Calculated properties

Compound; Symmetry; Method; Remark; ω_max(Γ) [1/cm]
Si2Ge3C; P3m1; MACE-MPA-0 (machine-learned potential); without LO-TO splitting; 617